r²SCAN+rVV10 run on monoclinic MgHg2Te3 (Cc, monoclinic), (22-1) face finished: surface energy per unit area = 0.37 J/m^2
r²SCAN+rVV10 run on rock-salt barium oxide (Fm-3m, cubic), (100) face finished: surface energy per unit area = 0.53 J/m^2
r²SCAN run on cubic Co3CdN (Pm-3m, cubic), (110) face finished: surface energy per unit area = 1.72 J/m^2